Simulation summary

According to r²SCAN+rVV10, NbSeSCl2 in P-1 has an electron effective mass at 25° from the normal to the bc plane of 0.75 mₑ, an electron effective mass in a direction tilted 9 degrees from the c axis of 2.6 mₑ and a conduction-band effective mass 2° off the ac-plane normal of 6.5 mₑ. At the DFT (r2SCAN) level, LaZnInS3 in Pnma shows a conduction-band effective mass along b of 0.37 mₑ, an effective mass of electrons along the crystallographic a axis of 0.68 mₑ and a m_e* along c of 1.7 mₑ. According to r²SCAN+rVV10, MgTe in Pmmn has a conduction-band effective mass along b of 0.20 mₑ, an effective mass of electrons along the crystallographic a axis of 0.25 mₑ and a m_e* along c of 0.31 mₑ. According to r²SCAN+rVV10, LuOBr in P4/nmm has a m_e* (∥ ab) of 0.40 mₑ and a m_e* along c of 1.4 mₑ. According to DFT (r2SCAN), Ag6V2O5(AsO4)2 in C2/c has an electron effective mass m_e* at 14° to [10−1] of 1.9 mₑ, a conduction-band effective mass along b of 4.4 mₑ and an electron effective mass m_e* at 8° to [101] of 5.6 mₑ. According to DFT (r2SCAN), Be2PH in Pm has a conduction-band effective mass along b of 0.15 mₑ, an electron effective mass perpendicular to the bc plane of 1.4 mₑ and a m_e* along c of 2.0 mₑ. According to r²SCAN+rVV10, C18H7F5 in C2/c has an electron effective mass at 4° from the a axis of 5.9 mₑ and an electron effective mass along a direction 4° from the reciprocal axis c* of 16 mₑ. At the r²SCAN+U level, V2SbO6 in P42nm shows a m_e* (∥ ab) of 6.9 mₑ and a m_e* along c of 32 mₑ. At the DFT (r2SCAN) level, AlH3 in Pnnm shows an effective mass of electrons along the crystallographic a axis of 0.44 mₑ, a m_e* along c of 0.71 mₑ and a conduction-band effective mass along b of 0.75 mₑ. At the DFT (r2SCAN) level, Cu3PSe2S2 in Pmn21 shows an effective mass of electrons along the crystallographic a axis of 0.27 mₑ, a m_e* along c of 0.39 mₑ and a conduction-band effective mass along b of 0.39 mₑ. According to DFT (r2SCAN), Sr2ScF7 in P21/c has an effective mass of electrons along the crystallographic a axis of 32 mₑ. According to DFT (r2SCAN), Rb2ZnSn in Cmcm has an effective mass of electrons along the crystallographic a axis of 0.60 mₑ, a m_e* along c of 0.91 mₑ and a conduction-band effective mass along b of 1.2 mₑ. At the r²SCAN+U level, KVHBP2O9 in P-1 shows an effective mass of electrons along the crystallographic a axis of 2.6 mₑ. At the r²SCAN+rVV10 level, C13H9BrF3N in P21/m shows an electron effective mass along a direction 8° from the reciprocal axis c* of 1.6 mₑ, a conduction-band effective mass along b of 3.9 mₑ and an electron effective mass at 8° from the a axis of 9.3 mₑ. According to DFT (r2SCAN), Y4Cu6MnS10 in P-1 has an electron effective mass m_e* at 16° to [10−1] of 0.83 mₑ, a conduction-band effective mass 16° off the ac-plane normal of 1.1 mₑ and an electron effective mass m_e* at 14° to [101] of 2.1 mₑ. At the r²SCAN+U level, Mn2Fe3Cr(PO4)6 in P1 shows an electron effective mass at 10° from the b axis of 4.2 mₑ and an electron effective mass m_e* at 10° to [10−1] of 26 mₑ. According to r²SCAN+rVV10, AgP3Se6 in C2 has an electron effective mass m_e* at 19° to [101] of 0.55 mₑ, a conduction-band effective mass along b of 0.57 mₑ and an electron effective mass m_e* at 13° to [10−1] of 1.1 mₑ. At the r²SCAN+U level, Sc2AlVO6 in R3 shows a m_e* (∥ ab) of 27 mₑ and a m_e* along c of 5.9 mₑ. At the DFT (r2SCAN) level, RhAsTe in Pca21 shows an effective mass of electrons along the crystallographic a axis of 1.2 mₑ, a conduction-band effective mass along b of 1.3 mₑ and a m_e* along c of 1.5 mₑ. At the r²SCAN+rVV10 level, Cs2ZnTiS4 in Fddd shows an effective mass of electrons along the crystallographic a axis of 1.2 mₑ, a m_e* along c of 3.4 mₑ and a conduction-band effective mass along b of 4.8 mₑ. At the r²SCAN+rVV10 level, Rb2NaSrCl5 in Cmc21 shows an effective mass of electrons along the crystallographic a axis of 0.41 mₑ, a m_e* along c of 0.46 mₑ and a conduction-band effective mass along b of 0.48 mₑ. According to r²SCAN+rVV10, C14H10CdO6 in P2/c has an electron effective mass at 9° from the normal to the bc plane of 1.9 mₑ, an electron effective mass in a direction tilted 9 degrees from the c axis of 4.0 mₑ and a conduction-band effective mass along b of 11 mₑ. At the r²SCAN+U level, Sr4CrTaO8 in Cmmm shows an effective mass of electrons along the crystallographic a axis of 0.98 mₑ, a m_e* along c of 1.0 mₑ and a conduction-band effective mass along b of 34 mₑ. According to r²SCAN+rVV10, Er2TeSe2 in Immm has an effective mass of electrons along the crystallographic a axis of 0.18 mₑ, a m_e* along c of 0.55 mₑ and a conduction-band effective mass along b of 1.2 mₑ.